crystal, system, theory, remark, energy relative to the polar o-phase (Pca2_1) [meV per formula unit]
"Si:Hf0.5Zr0.5O2 in the antipolar Pbca phase, 9.38 cation% Si", "zero pressure, one Zr15Hf14Si3O64 SQS", r2SCAN+rVV10, not checked against measurements, 23.0